CuBe2InSe4 in I-4, No. 82 / HSE06 / heat of formation: -0.74 eV/atom
Cr4ZrN5 in I4/m / r²SCAN / heat of formation: -1.02 eV/atom